DFT results

Q: What does EAM (force field) give for Cu4Ag3 in I4/mmm ((001)-plane biaxial strain: -1%) (remark: doubtful: it relaxed to a cell whose proportions differ from the given one's by over 8%)?
A: The volume is 14.0 Å³ per atom.